crystal	system	theory	remark	result
amorphous In-Ga oxide (In:Ga = 1:5)	Ga atom (bonded to 5 O; 3.44 Å from the defect) at interstitial H (charge -1; as H on metal; nearest metals Ga at 1.6 Å, In at 2.0 Å, In at 3.3 Å, Ga at 3.4 Å and Ga at 3.5 Å)	HSE06 on r2SCAN geometries	such values missed their lab check; a learned potential made the glass; usually not the lowest form at this charge	nuclear quadrupole coupling constant C_Q of ⁷¹Ga 15.0 MHz
amorphous Ga2O3	Ga atom (bonded to 5 O; to 4 O without the defect; 3.99 Å from the defect) at interstitial H (charge -1; as H on metal; nearest metals Ga at 1.5 Å, Ga at 2.2 Å, Ga at 2.7 Å, Ga at 2.8 Å and Ga at 2.9 Å)	DFT-r2SCAN	such values missed their lab check; a learned potential made the glass; usually not the lowest form at this charge	nuclear quadrupole coupling constant C_Q of ⁷¹Ga -12.2 MHz; quadrupolar asymmetry 0.71